Simulation summary

1. Mo2 N6 Ta1 W3 in P3m1, -0.8% biaxial strain in the (0001) plane: r2SCAN meta-GGA volume 10.2 Å3/atom